Computed values

Compound; Space group; System; Theory; Result; measured
ZrSrF6; Fm-3m, cubic; -; DFT (r2SCAN); "density 2.79 g/cm3; decomposition energy ΔEd (compound minus competing phases) 58 meV per atom; E_coh per atom 5.70 eV/atom"; -
FeBi2Se4; C2/m, monoclinic; -; DFT (r2SCAN); "density 7.07 g/cm3; decomposition energy ΔEd (compound minus competing phases) 54 meV per atom; E_coh per atom 3.13 eV/atom"; -
CsBF4; I41/amd; -; DFT (r2SCAN); "density 3.57 g/cm3; E_coh per atom 4.99 eV/atom"; CsBF4 (barite type, Pnma): density 3.305 g/cm³
GdRh3H4; Pm-3n; -; DFT (r2SCAN); "density 9.96 g/cm3; E_coh per atom 4.01 eV/atom; electronic density of states at the Fermi level N(EF) 0.47 per eV per atom"; -
BiLiO2; P4mm, tetragonal; -; optB86b-vdW; "density 7.32 g/cm3; decomposition energy ΔEd (compound minus competing phases) 75 meV per atom"; -
SnCl2F2; Cmce, orthorhombic; -; r2SCAN+rVV10; "density 3.37 g/cm3; E_coh per atom 3.54 eV/atom"; -
CaH(NH2); Pnma; -; DFT (r2SCAN); "density 1.58 g/cm3; decomposition energy ΔEd (compound minus competing phases) 31 meV per atom; E_coh per atom 3.42 eV/atom"; -
V3CoO6; R3, rhombohedral; -; r2SCAN+rVV10; "density 5.26 g/cm3; E_coh per atom 6.11 eV/atom; electronic density of states at the Fermi level N(EF) 0.391 per eV per atom"; -
Rh2CeSi2; I4/mmm, tetragonal; -; DFT (PBE); "density 7.88 g/cm3; decomposition energy ΔEd (compound minus competing phases) -62 meV per atom; E_coh per atom 6.05 eV/atom; electronic density of states at the Fermi level N(EF) 1.08 per eV per atom"; -
HfTaC2; R-3m; -; DFT (r2SCAN); "density 13.58 g/cm3; E_coh per atom 8.32 eV/atom; electronic density of states at the Fermi level N(EF) 0.27 per eV per atom"; Ta0.5Hf0.5C (alloy, rock salt, Fm-3m): density 13.6 g/cm³ (X-ray diffraction)
Cr2FeKSe4; R-3m, rhombohedral; -; DFT (r2SCAN); "density 5.20 g/cm3; decomposition energy ΔEd (compound minus competing phases) 110 meV per atom; E_coh per atom 3.62 eV/atom; electronic density of states at the Fermi level N(EF) 0.27 per eV per atom"; -
LaRhZn2; R-3m; no spin; DFT (r2SCAN); "density 8.26 g/cm3; E_coh per atom 3.59 eV/atom; electronic density of states at the Fermi level N(EF) 0.56 per eV per atom"; -
ordered Zr0.5Ti0.5O2; I4_1/amd, tetragonal; spin-paired calculation; DFT (r2SCAN); "density 4.57 g/cm3; E_coh per atom 7.05 eV/atom"; Zr0.5Ti0.5O2 (orthorhombic, Pbcn): density 5.15 g/cm³ (theoretical density from unit cell)
Cu2DyGe2; I4/mmm, tetragonal; -; DFT (PBE); "density 8.48 g/cm3; decomposition energy ΔEd (compound minus competing phases) -34 meV per atom; electronic density of states at the Fermi level N(EF) 0.24 per eV per atom"; -
L12 Rh3Sc; -; -; DFT (PBE); "density 9.71 g/cm3; decomposition energy ΔEd (compound minus competing phases) -81 meV per atom; E_coh per atom 5.93 eV/atom; electronic density of states at the Fermi level N(EF) 1.01 per eV per atom"; -
RhCo3; Pm-3m, cubic; -; DFT (r2SCAN); "density 9.76 g/cm3; decomposition energy ΔEd (compound minus competing phases) 10 meV per atom; E_coh per atom 4.90 eV/atom; electronic density of states at the Fermi level N(EF) 0.81 per eV per atom"; -
BaHgGa; P63/mmc; -; r2SCAN+rVV10; "density 7.51 g/cm3; decomposition energy ΔEd (compound minus competing phases) 73 meV per atom; E_coh per atom 2.52 eV/atom; electronic density of states at the Fermi level N(EF) 0.52 per eV per atom"; -
Zn15Ni8Ca6; Fm-3m, cubic; -; DFT (r2SCAN); "density 5.98 g/cm3; decomposition energy ΔEd (compound minus competing phases) 66 meV per atom; E_coh per atom 2.72 eV/atom; electronic density of states at the Fermi level N(EF) 0.62 per eV per atom"; -
Pd3LaO; P4/nmm, tetragonal; -; DFT (r2SCAN); "density 8.82 g/cm3; E_coh per atom 5.16 eV/atom; electronic density of states at the Fermi level N(EF) 0.791 per eV per atom"; -
CrCuF6; R32, rhombohedral; -; r2SCAN+U; "density 4.26 g/cm3; decomposition energy ΔEd (compound minus competing phases) 8 meV per atom"; -
FeC2N2; P-31m, trigonal; -; DFT (LDA); "density 3.08 g/cm3; electronic density of states at the Fermi level N(EF) 0.64 per eV per atom"; FeC2N2 (amorphous): density 1.6 g/cm³
CO2 phase V; -; -; DFT (PBE); "density 3.11 g/cm3; decomposition energy ΔEd (compound minus competing phases) 493 meV per atom; E_coh per atom 5.56 eV/atom"; CO2 (solid, Pa-3): density 1.568 g/cm³ (solid)
CeB2C; R-3m, rhombohedral; -; DFT (PBE); "density 6.08 g/cm3; decomposition energy ΔEd (compound minus competing phases) -35 meV per atom; E_coh per atom 6.71 eV/atom; electronic density of states at the Fermi level N(EF) 0.50 per eV per atom"; -
Co5Ca; P6/mmm, hexagonal; -; DFT (PBE); "density 6.63 g/cm3; decomposition energy ΔEd (compound minus competing phases) 86 meV per atom; E_coh per atom 4.42 eV/atom; electronic density of states at the Fermi level N(EF) 1.57 per eV per atom"; -
PbMgRbCs; P4/nmm, tetragonal; spin-paired calculation; DFT (r2SCAN); "density 3.55 g/cm3; E_coh per atom 1.67 eV/atom; electronic density of states at the Fermi level N(EF) 0.73 per eV per atom"; -
NaSbSe2; C2/c, monoclinic; -; DFT (r2SCAN); "density 4.59 g/cm3; decomposition energy ΔEd (compound minus competing phases) -57 meV per atom; E_coh per atom 2.93 eV/atom"; NaSbSe2 (β, NaCl type, high-temperature modification, Fm-3m): density 4.73 g/cm³ (X-ray density)
MnBa2K4Si2; Amm2, orthorhombic; -; DFT (r2SCAN); "density 2.03 g/cm3; decomposition energy ΔEd (compound minus competing phases) 29 meV per atom; E_coh per atom 2.46 eV/atom; electronic density of states at the Fermi level N(EF) 0.48 per eV per atom"; -
Cr5Na3O8; P6_3/mmc, hexagonal; -; r2SCAN+U; "density 4.52 g/cm3; decomposition energy ΔEd (compound minus competing phases) 32 meV per atom; electronic density of states at the Fermi level N(EF) 0.02 per eV per atom"; -
Mn2PCl; P4mm; -; r2SCAN+rVV10; "density 3.63 g/cm3; decomposition energy ΔEd (compound minus competing phases) 369 meV per atom; E_coh per atom 3.57 eV/atom"; -
NdOI; P4/nmm, tetragonal; -; DFT (PBE); "density 5.47 g/cm3; decomposition energy ΔEd (compound minus competing phases) -172 meV per atom"; -
In8PdLa2; P4/mmm, tetragonal; -; DFT (r2SCAN); "density 7.70 g/cm3; decomposition energy ΔEd (compound minus competing phases) -11 meV per atom; E_coh per atom 3.41 eV/atom; electronic density of states at the Fermi level N(EF) 0.43 per eV per atom"; -
BiAgS2; P3m1, trigonal; -; r2SCAN+D4; density 6.50 g/cm3; BiAgS2 (matildite, P-3m1): density 6.9 g/cm³